First-principles data

- tetragonal Cu2NbO4F (space group P4/nmm, tetragonal): DFT-r2SCAN net magnetic moment 0.00 μB per atom
- Co2MnO5(OH) (space group P1): DFT-r2SCAN (remark: the magnetic order is undecided) net magnetic moment 0.20 μB per atom
- orthorhombic Gd2MgO4 (space group Pnma, orthorhombic): DFT-r2SCAN (remark: the magnetic order is undecided) net magnetic moment 0.00 μB per atom
- orthorhombic Ti2VAl (space group Cmcm, orthorhombic): DFT-r2SCAN net magnetic moment 0.47 μB per atom